Simulation summary

LAK on r²SCAN geometries predicts that an O atom (bonded to 2 In and 1 Ga; 3.03 Å from the defect) at interstitial H (charge -1; as H on metal; nearest metals In at 1.9 Å, In at 2.0 Å, Ga at 2.8 Å, Ga at 3.0 Å and In at 3.1 Å) in a-In–Ga–Zn–O with cation ratio In:Ga:Zn = 10:1:1 (remark: such values missed their lab check; a learned potential made the glass; usually not the lowest form at this charge) has a ¹⁷O quadrupole coupling constant (C_Q) of 2.16 MHz.